Simulation summary

1. Pt2CuZn (Pmm2): WC DOS within ~0.2 eV of EF 0.414 states/eV per atom, ⟨vF⟩ 6.403 10⁵ m/s
2. CdClO2P (P21/m): DFT (r2SCAN) calculated band gap 2.39 eV
3. ordered Al0.75Ga0.25P0.5Sb0.5 (Pm): DFT-PBEsol (remark: doubtful) effective mass of electrons 0.29 m0
4. AgCu2Ni (Pmm2): r2SCAN+rVV10 DOS within ~0.2 eV of EF 0.429 states/eV per atom, ⟨vF⟩ 5.433 10⁵ m/s
5. Al3RhS6 (R-3): DFT (LDA) elastic constant C13 54.29 GPa, elastic constant C33 122.9 GPa, elastic constant C44 53.07 GPa, ν_VRH 0.244, polycrystalline longitudinal sound velocity 6.521 km s⁻¹, polycrystalline shear wave velocity 3.795 km s⁻¹
6. CuPtTi4 (P4/mmm), in the Ti4PtAg lattice: PET-OMat-S (machine-learned potential) lowest q = 0 optical phonon frequency ν_opt (minus sign if imaginary) 65.38 cm-1
7. La2PdZnAs2O2 (P-4m2), +1.6% uniaxial strain along [100]: DFT (r2SCAN) cell length c 8.811 angstrom, density ρ 6.941 g cm⁻³, average nearest-neighbor distance ⟨dNN⟩ 2.455 angstrom, min. As–1NN distance 2.528 angstrom, largest As–ligand distance in the first coordination shell 2.546 angstrom
8. Ge2Si (Pnnm): r2SCAN+rVV10 DOS within ~0.2 eV of EF 0.294 states/eV per atom
9. As6Mg4PV (Cm): DFT (r2SCAN) (remark: without LO-TO splitting) highest-frequency Γ mode without LO–TO splitting 389 cm-1
10. AlGa3N2PAs (Cm): SevenNet-l3i5 (machine-learned potential) cell volume per atom 16.1 A^3/atom
11. Al3IrNiRu (P4mm): r2SCAN+rVV10 out-of-plane (c-axis) ρλ product 27.09 10⁻¹⁶ Ω m²
12. Ba3GeOS4 (R3m): MACE-MPA-0 (machine-learned potential) E_form -1.74 eV/atom
13. Sc3SiC (Pm-3m): DFT (r2SCAN) cell volume per atom 17.3 A^3/atom
14. Ge8SSe3Te4 (R-3m): DFT (r2SCAN) (remark: doubtful: the gap is so narrow that the bands may be inverted) hole effective mass mh* harmonically averaged over directions 0.021 m0
15. Ba6Cd2In3Na (Immm), +2% (010) biaxial strain, out-of-plane dimension fixed: DFT-PBEsol DOS within ~0.4 eV of EF 0.821 states/eV per atom, strain energy 4.748 meV/atom, avg. in-plane stress (+ = tension) 0.941 GPa
16. ordered Na0.5Li1.5SrO2 (Cm): DFT (r2SCAN) E_form -2.21 eV/atom